Simulation summary

With CCSD(T)//PBE0-D3(BJ), we obtain for the gas-phase reaction AlCl2(SH) → AlCl2 + SH (remark: not checked against measurements) a bond dissociation enthalpy at 298 K of 388.7 kJ/mol.